Simulation summary

Compound & Symmetry & System & Functional & Remark & Result \\
\hline
NaBa$_3$SiS$_3$ & I$\bar{4}$3m, #217 & neutral missing sulfur atom (v$_{\mathrm{S}}$) & r²SCAN & - & vacancy-induced change in total magnetic moment 0.67 μB \\
KY$_2$CuSe$_4$ & Cmcm, #63 & - & r²SCAN+rVV10 & - & atomic volume 25.2 Å^3/atom \\
Ba$_2$Sr$_2$BiNi$_8$V$_7$O$_{32}$ & P1, #1 & - & r²SCAN+U & - & shear modulus μ 50 GPa; E 128 GPa \\
BiNbO$_4$ (bismuth niobate) & Cc, #9 & - & G₀W₀@r²SCAN (with r²SCAN's spin-orbit coupling added) & - & theoretical E$_g$^dir (G0W0+SOC) 4.19 eV; lowest direct bandgap relative to the fundamental bandgap (one-shot GW with spin-orbit interaction) 0.03 eV \\
La$_2$Mn$_3$RhP$_4$ & P$\bar{4}$m2, #115 & - & r²SCAN & the magnetic order is undecided & total magnetic moment per atom 0.38 Bohr magnetons per atom \\
CuAl$_3$PN$_5$ & C222$_1$, #20 & - & r²SCAN+rVV10 & - & total magnetic moment per atom 0.00 Bohr magnetons per atom \\
KSr$_3$Ir$_2$Ta$_2$O$_{12}$ & Pn$\bar{3}$, #201 & - & r²SCAN & - & shear modulus μ 90 GPa; E 233 GPa \\
NbSb3O8 & Pc & - & r²SCAN & - & formation energy -1.90 eV/atom \\
TlGeAsO$_6$(11$\bar{2}$2) surface & P312, #149 & atoms: as cut & r²SCAN+rVV10 & - & E$_{vac}$ − E$_{VBM}$ (semilocal DFT) 8.40 eV; electron affinity (semilocal DFT) 7.01 eV \\
B$_2$TeF$_6$ & P3$_1$, #144 & - & r²SCAN+rVV10 & - & total magnetic moment per atom 0.00 Bohr magnetons per atom \\
TaNb$_3$N$_4$ & P$\bar{6}$, #174 & dilute Cu impurity & r²SCAN & - & Cu solution enthalpy 1.99 eV; solution energy of Cu at the solubility limit 1.99 eV; Cu solute misfit volume ΔV -2.2 Å³; enthalpy of solution at saturation relative to that from the pure element 0.00 eV \\
KGaSe$_2$(110) surface & I$\bar{4}$m2, #119 & - & r²SCAN+rVV10 & may be polar & surface energy σ 0.95 J/m² \\